DFT results

| Crystal | Symmetry | Functional | Formation energy [eV per atom] | lab value |
|---|---|---|---|---|
| ordered Sn₀.₅Ge₀.₅F₂ | No. 4 | optB86b-vdW | -2.27 | - |
| LuCuO₂ | No. 166 | r²SCAN+rVV10 | -2.60 | - |
| TlCuSe | No. 129 | r²SCAN+rVV10 | -0.29 | formation enthalpy = -80.5 kJ/mol (298 K, EMF) |
| NbFeSb | F-43m | r2SCAN meta-GGA | -0.26 | - |
| SrZn₄Al | No. 65 | GGA-PBEsol | -0.23 | - |
| Tl₂WO₄ | No. 164 | r2SCAN meta-GGA | -1.75 | Tl2WO4 (phase not stated): formation enthalpy = -1159 kJ/mol (298 K) |
| SrCuSi | No. 187 | GGA-PBEsol | -0.35 | - |
| CuZnSeBr | No. 59 | HSE06+D3 | -0.58 | - |
| ScCo2B2C | I4/mmm | r2SCAN meta-GGA | -0.42 | - |
| NaBaLuF₆ | No. 1 | r2SCAN meta-GGA | -3.91 | - |
| PtN2 | Pa-3 | r2SCAN meta-GGA | 0.35 | - |
| Ir₃Pd₃Pt₄H₂ | No. 25 | GGA-PBEsol | -0.04 | - |
| NaAcGeS₄ | No. 4 | r2SCAN meta-GGA | -1.45 | - |
| SnClF | No. 11 | rev-vdW-DF2 | -1.77 | - |
| CsZnPS₄ | No. 4 | r²SCAN+rVV10 | -0.84 | - |
| Ti₃HgO | No. 221 | r2SCAN meta-GGA | -1.24 | - |
| YbCu2Ge2 | I4/mmm | r2SCAN meta-GGA | -0.48 | - |
| Tc2BeB | Amm2 | r2SCAN meta-GGA | -0.35 | - |
| NaFeSe₂ | No. 15 | r²SCAN+rVV10 | -0.76 | - |
| Rh₂BeZn | No. 123 | r2SCAN meta-GGA | -0.50 | - |
| VFeP | F-43m | GGA-PBE | -0.72 | - |
| PtBr₂ | No. 148 | r²SCAN+rVV10 | -0.20 | PtBr2 (phase not stated): formation enthalpy = -82 kJ/mol (298 K) |
| Lu₂IrPd | No. 26 | r2SCAN meta-GGA | -0.94 | - |
| Hf₂SnC MAX phase | - | GGA-PBEsol | -0.84 | - |
| LiAl₂B₄ | No. 71 | r2SCAN meta-GGA | -0.18 | - |
| Ge₂ON₂ | No. 36 | r²SCAN+rVV10 | -0.70 | - |
| MgAlGe | No. 129 | GGA-PBEsol | -0.09 | - |
| Th₃Zr₃PdSb₂ | No. 189 | r2SCAN meta-GGA | -0.46 | - |
| K₂O₂ | No. 71 | r²SCAN+rVV10 | -1.23 | K2O2 (Cmce): formation enthalpy = -494.1 kJ/mol (298.15 K) |
| Ni₃BeH | No. 123 | r2SCAN meta-GGA | -0.17 | - |
| Na3ScF6 | P21/c | r²SCAN+rVV10 | -3.55 | - |
| KPO₂Br₂ | No. 15 | r²SCAN+rVV10 | -1.69 | - |